DFT results

formula	system	functional	remark	distance from the attacked Zn to the leaving O [Å]	distance from the attacked Zn to the molecule's S [Å]	distance from the molecule's S to the transferred H [Å]	distance from the leaving O to the transferred H [Å]
non-crystalline InGaZnO4	reaction Zn-O + H2S → Zn-SH + H-O of one molecule with one Zn-O bond, at one 1.92 Å bond picked as typical, with the attacked Zn bonded to 4 O, and the leaving O to 1 Ga, 1 Zn and 1 In at angles of 110° and 113° to the bond, with the molecule beside it, before it reacts	r2SCAN+rVV10	a learned potential made the glass; other bonds change too	2.00	2.22	1.34	2.61